Simulation summary

| Compound | Space group | Functional | Result |
|---|---|---|---|
| orthorhombic Ca₂CuF₆ | Cmce | HSE06 | calculated direct gap E_g^dir 5.74 eV |
| C8H10FN3O5 | P21 | HSE06 | calculated direct gap E_g^dir 4.56 eV; calculated E_gap with SO coupling 4.57 eV |
| orthorhombic CuPtS₂Sb | Cmc2₁ | HSE06 | calculated direct gap E_g^dir 1.02 eV; calculated E_gap with SO coupling 0.40 eV; calculated minimum direct band gap with spin-orbit coupling 1.05 eV |
| tetragonal CrO₇SbSr₃ | I4mm | GW (G0W0 from r2SCAN) | calculated direct gap E_g^dir 1.87 eV; calculated E_gap with SO coupling 1.52 eV; renormalisation factor Z at the valence-band maximum 0.72; Z factor at the conduction band edge 0.81 |
| triclinic F₆O₂Rb₂ | P1 | HSE06 | calculated direct gap E_g^dir 2.85 eV; calculated E_gap with SO coupling 2.85 eV |
| monoclinic CuMgO₇V₂ | P2/c | HSE06 | calculated direct gap E_g^dir 3.52 eV |
| rhombohedral CoF₆K | R3̄m | r2SCAN+U | calculated direct gap E_g^dir 1.40 eV |
| monoclinic CoCsI₄Rb | P2₁/m | r2SCAN+U+rVV10 | calculated direct gap E_g^dir 2.61 eV; calculated E_gap with SO coupling 2.41 eV |
| orthorhombic AsCaMn₂N | Cmcm | r2SCAN | calculated direct gap E_g^dir 0.64 eV |
| rhombohedral HgInPSe | R3m | HSE06 | calculated direct gap E_g^dir 0.64 eV; calculated E_gap with SO coupling 0.54 eV; calculated minimum direct band gap with spin-orbit coupling 0.54 eV |
| monoclinic Ag₃F₆I₂Nb | C2/m | HSE06 | calculated direct gap E_g^dir 3.34 eV; calculated E_gap with SO coupling 3.27 eV; calculated minimum direct band gap with spin-orbit coupling 3.31 eV |
| monoclinic HfK₂Np₂Se₆ | C2/m | HSE06 | calculated direct gap E_g^dir 1.65 eV |